First-principles data

1. MoSeTe (P-6m2), neutral Mo-on-Se antisite, 24-atom cell: DFT-LDA (remark: doubtful) M$_{tot}$ per cell 1.999 μB
2. TiO2(B) (C2/m), N substituting for O (site 3 of 4), 3.12% N: BLYP M$_{tot}$ per cell 1 μB, maximum site-projected spin moment 0.762 μB